GFN1-xTB (tight binding) run on 4H-carborundum, under biaxial strain of +1.5% in the (0001) plane, other dimensions fixed finished: calculated bandgap = 2.4 eV [experiment: unstrained SiC (4H, P63mc): band gap = 3.3 eV]
DFT (PBE) run on rhombohedral K₄HgAs₂ in R-3m finished: directionally averaged hole effective mass (harmonic mean) = 1.948 m_e
DFT (PBEsol) run on Sn3Si3P8 in P-6, at 1 GPa finished: length of lattice vector a = 10.09 Å, lattice parameter c = 3.839 Å, mass density = 3.375 g cm⁻³, average nearest-neighbour interatomic distance = 2.325 Å, shortest center-to-vertex distance in the Si coordination polyhedron = 2.231 Å, maximum first-shell Si–neighbour separation r_max = 2.297 Å
EAM (force field) run on cubic PtCuAl in F-43m finished: compression modulus = 138 GPa